Calculated properties

Crystal	Symmetry	Theory	Result	measured
Al1 Cu1 Mg1 S4 Zn1	I-4, no. 82	DFT-r2SCAN	ΔE_f -1.13 eV/atom	-
Al1 In1 N2	P1, no. 1	DFT-HSE06	computed smallest direct gap 2.32 eV; computed SOC-corrected band gap 2.32 eV	Al0.5In0.5N (alloy, wurtzite, P63mc): optical gap 2.56 eV (film, sputtered on sapphire, degenerate n-type 10^20-10^21 cm-3, Burstein-Moss shifted)